{"formula": "In2Cu3Sn2", "sg": "C2/m, #12", "xc": "AM05", "remark": "doubtful", "E_form [eV/atom]": 0.17}
{"formula": "Au5AgSn6", "sg": "P-3m1, #164", "xc": "DFT (PBEsol)", "E_form [eV/atom]": -0.19}
{"formula": "CsHfBr3", "sg": "P6_3/mmc, #194", "xc": "LAK", "remark": "doubtful: it includes the strain energy of another functional's geometry", "E_form [eV/atom]": -1.56}
{"formula": "ZrHf3O8", "sg": "I-42d", "xc": "MACE-MPA-0 (machine-learned potential)", "E_form [eV/atom]": -3.67}
{"formula": "TaNb7C8", "sg": "P2/m", "xc": "MACE-MPA-0 (machine-learned potential)", "E_form [eV/atom]": -0.56}
{"formula": "Hf3Zr3N4O6", "sg": "Cm, #8", "xc": "MACE-MPA-0 (machine-learned potential)", "E_form [eV/atom]": -2.79}
{"formula": "CsLaTi2Te6", "sg": "P-6m2, #187", "xc": "DFT (PBEsol)", "E_form [eV/atom]": -0.85}
{"formula": "Ge2Sb2Te5", "sg": "Cm", "xc": "r2SCAN meta-GGA", "E_form [eV/atom]": -0.04, "measured": "Ge2Sb2Te5 (layered tetradymite-like, P-3m1): formation enthalpy = -96.16 kJ/mol (298 K, silver-saturated, extrapolated from 455-505 K, EMF of galvanic cells)"}
{"formula": "BaCaZr2O6", "sg": "Pmm2, #25", "xc": "DFT (PBE)", "E_form [eV/atom]": -3.26}
{"formula": "α-PbO", "sg": "P4/nmm", "xc": "r²SCAN+rVV10", "remark": "doubtful: it includes the strain energy of another functional's geometry", "E_form [eV/atom]": -1.36, "measured": "formation enthalpy = -52.4 kcal/mol (red, II)"}
{"formula": "TiSSe", "sg": "P2/m, #10", "xc": "r²SCAN+rVV10", "remark": "doubtful: it includes the strain energy of another functional's geometry", "E_form [eV/atom]": -1.45}
{"formula": "K5Sr2As3", "sg": "I4/mmm, #139", "xc": "DFT (PBEsol)", "remark": "doubtful: it includes the strain energy of another functional's geometry", "E_form [eV/atom]": -0.67}